Simulation summary

La2Zn4Ga3Si (space group P-4m2) | DFT (r2SCAN) | unscreened free-carrier plasma energy ħω_p 3.86 eV | smallest principal Drude plasma energy ħω_p 3.21 eV | lowest plasmon energy 13.40 eV | solar absorptance at zero transmittance 38 % | luminous transmittance T_lum for a 10 nm thin film 17 % | width of the photon-energy range with hyperbolic dispersion 0.00 eV